ordered Ti2Ga0.5Al0.5N (P-6m2) by DFT (r2SCAN) => net magnetic moment 0.0 μB/atom
monticellite (calcium magnesium orthosilicate) by DFT (r2SCAN) => net magnetic moment 0.0 μB/atom